DFT results

formula; symmetry; system; functional; remark; first (lowest) phonon-scattering resonance frequency, from phase shifts, whether sharp or broad [THz]
3C-SiC; F-43m; Zr on C's site, charge +2, Zr relaxed off the site, like an interstitial beside a vacancy; PBEsol (partly with r2SCAN force constants) + T-matrix; "not checked against measurements; the defect's scattering is probably a little low; a charged defect's resonance can depend on the cell's size; from a small supercell, whose images affect the defect strongly"; 4.6
α-gallium oxide; R-3c; O vacancy, charge-neutral; HSE06 (partly with r2SCAN force constants) + T-matrix; "not checked against measurements; the change in the bonds probably reaches beyond the atoms calculated; a lower structure may have been missed; this charge state may not be the stable one"; 1.4
wurtzite aluminum nitride; P63mc; indium substitutional on aluminum, charge-neutral; PBEsol (partly with r2SCAN force constants) + T-matrix; not checked against measurements; 3.8
cubic diamond (carbon); -; substitutional fluorine, net charge: -1, number of unpaired electrons: 2; HSE06 (partly with r2SCAN force constants) + T-matrix; "not checked against measurements; leaves out scattering by the defect's spin or reorientation; from a small supercell, whose images affect the defect strongly"; 7.2